Calculated properties

* aqueous [Bi(C6H5N3)(OH)(H2O)6]²⁺, dodecahedral, singlet, ligand bound by 1 ring N, protonated at ring N; ligand, in any protonation state: benzotriazole: B3LYP-D4/C-PCM with 12 explicit outer waters mean bond length from Bi to the ligand's ring N 2.747 Å, mean bond length from Bi to hydroxide 2.247 Å, mean bond length from Bi to water 2.588 Å, number of hydrogen bonds donated to the outer waters 10, number of hydrogen bonds accepted from the outer waters 5